{"compound": "low-density amorphous InGaZnO4 (5.24 g/cm³)", "system": "O atom (bonded to 3 In and 1 Ga at 1.92 to 2.47 Å), melt-quench model no. 6, without defects", "method": "r2SCAN with semicore states", "remark": "such values missed their lab check; a learned potential made the glass", "¹⁷O NMR quadrupolar coupling parameter C_Q [MHz]": 3.76}
{"compound": "amorphous In-Ga-Zn-O (In:Ga:Zn = 1:1:2)", "system": "O atom (bonded to 1 In, 1 Ga and 1 Zn; 3.18 Å from the defect) at an O vacancy (charge 0; the missing O was bonded to 1 In, 1 Ga and 2 Zn; nearest metals Zn at 1.8 Å, Ga at 2.1 Å, In at 2.5 Å, Zn at 2.6 Å and Zn at 2.9 Å)", "method": "HSE06 on r2SCAN geometries", "remark": "such values missed their lab check; a learned potential made the glass", "¹⁷O NMR quadrupolar coupling parameter C_Q [MHz]": 4.52}